When In2GeSnO7 (Cm) is calculated with DFT (LDA), the electron effective mass is 0.22 m0.

When ScAl₃N₄ (P3m1, #156) is calculated with DFT-r2SCAN, the electron effective mass is 0.93 m0.

When Zr₃Si₃N₈ (P6̄, #174) (on the lattice of Ge3Si3N8) is calculated with DFT-PBE, the electron effective mass is 0.48 m0.

When NaScHf2O6 (I-42m) (at 4 GPa) is calculated with optB88-vdW (remark: doubtful), the electron effective mass is 4.77 m0.

We ran DFT-PBEsol on TiSiC₂ (P3m1, #156) (remark: doubtful) and found that its electron effective mass is 0.26 m0.

When NaZnVO4 (Cmcm) is calculated with rev-vdW-DF2 (remark: doubtful), the electron effective mass is 3.46 m0.

We ran DFT-r2SCAN on KCuO (I4/mmm, #139) and found that its electron effective mass is 0.58 m0.

We ran PBEsol+D3 on Zn₇SSe₆ (Imm2, #44) and found that its electron effective mass is 0.11 m0.

When Hf2ZrTiO8 (P-42m) (-1.5% biaxial strain in the (001) plane) is calculated with DFT-PBEsol, the electron effective mass is 1.98 m0.

When Cd₃STe₂ (Cm, #8) is calculated with DFT-PBE (remark: doubtful: the gap is so narrow that the bands may be inverted), the electron effective mass is 0.05 m0.

We ran MS2 on Janus SnSSe (+0.75% biaxial strain in the (0001) plane) and found that its electron effective mass is 0.34 m0.

When BiOBr (Pnma, #62) (+0.75% biaxial strain in the (001) plane) is calculated with DFT-PBEsol, the electron effective mass is 0.59 m0.

We ran PBE+D3(BJ) on InGaSe₂ (P3̄m1, #164) and found that its electron effective mass is 0.08 m0.

When t-Se is calculated with PBEsol+D3(BJ), the electron effective mass is 0.09 m0.

When SnBr₂ (Pnma, #62) (-3.6% biaxial strain in the (001) plane) is calculated with GLLB-SC, the electron effective mass is 0.75 m0.

When Mg₃ZnO₄ (Cmmm, #65) (-1.6% uniaxial strain along [010]) is calculated with WC, the electron effective mass is 0.30 m0.